Computed values

1. trigonal CsZnCrCl6 (P312): r2SCAN+U+rVV10 density of states effective mass for electrons 18 mₑ, effective density of states at the conduction band edge at room temperature 1.8e+21 cm⁻³, spacing of the two lowest conduction bands in the spin channel of the CBM 0.00 eV, effective mass (holes) 21 mₑ, hole density-of-states effective mass 11 mₑ, effective density of states in the valence band at room temperature 9.6e+20 cm⁻³
2. Hf2PtN (Cmcm): r2SCAN distance between the nearest hafnium and nitrogen atoms 2.22 Å, distance between the nearest hafnium and platinum atoms 2.72 Å
3. orthorhombic Li2PuO4 (Pnma): r2SCAN shifted to the HSE06 gap calculated absorption onset relative to the band gap 0.34 eV, lowest photon energy with direct absorption coefficient α_dir ≥ 10 μm⁻¹ 2.59 eV, direct-transition absorption coefficient α(589 nm) 0.00 per μm, theoretical maximum power conversion efficiency of a 0.5 μm thick solar cell from direct absorption 9.9 %
4. monoclinic C11H14Cl2O (P2_1): r2SCAN+rVV10 3p-projected electron count per Cl site in the occupied bands 5.1, barycentre of the filled part of the Cl 3p band referenced to the valence band edge Ev -2.64 eV
5. rhombohedral Y4Rh3 (R-3m): r2SCAN modulus of rigidity (G) 33.3 GPa, tensile modulus 88.9 GPa, Poisson's ratio σ 0.34, ρ 7.00 g/cc, K 90.5 GPa, A^U 1.9
6. monoclinic Cs2Ce2O5 (C2/m): r2SCAN 2p-projected electron count per O site in the occupied bands 4.7, barycentre of the filled part of the O 2p band referenced to the valence band edge Ev -1.39 eV
7. rhombohedral Ni2FeSnO6 (R3): r2SCAN+U elastic modulus c11 308 GPa, elastic modulus c12 165 GPa, elastic modulus c13 134 GPa, elastic modulus c33 277 GPa, elastic modulus c44 70.7 GPa, elastic modulus c14 -1.9 GPa
8. rhombohedral Ag6RhF8 (R-3m): r2SCAN bare intraband plasma frequency ħω_p 1.69 eV, unscreened plasma energy (minimum over polarisation directions) 1.41 eV, ħω of the lowest plasmon 1.05 eV, interband transition threshold 0.45 eV, extent of the optically clear region above the plasmon energy 0.48 eV, percentage of solar radiation absorbed by an opaque slab 83 %